Calculated properties

## monoclinic Y$_{2}$IrCu$_{2}$ [C2/c]
DFT-r2SCAN results
principal EFG component V$_{zz}$ at the Ir site: 19.3 ×10²¹ V/m²
quadrupole asymmetry parameter for iridium: 0.37
Ir quadrupolar coupling constant C$_{Q}$ (absolute value): 381 MHz
highest-frequency Ir NQR line: 195 MHz

## orthorhombic La$_{3}$Au$_{2}$Zn$_{2}$Ge$_{4}$ [Immm]
DFT-r2SCAN results
principal EFG component V$_{zz}$ at the Au site: 26.4 ×10²¹ V/m²
quadrupole asymmetry parameter for gold: 0.28
Au quadrupolar coupling constant C$_{Q}$ (absolute value): 349 MHz
highest-frequency Au NQR line: 177 MHz

## tetragonal KHgF [P4/nmm]
r2SCAN+rVV10 results
principal EFG component V$_{zz}$ at the Hg site: -3.16 ×10²¹ V/m²
quadrupole asymmetry parameter for mercury: 0.00

## trigonal Cs$_{3}$Hg$_{2}$CdCl$_{9}$ [P$\bar{3}$m1]
r2SCAN+rVV10 results
principal EFG component V$_{zz}$ at the Hg site: -0.20 ×10²¹ V/m²
quadrupole asymmetry parameter for mercury: 0.00
Hg quadrupolar coupling constant C$_{Q}$ (absolute value): 1.88 MHz
highest-frequency Hg NQR line: 0.938 MHz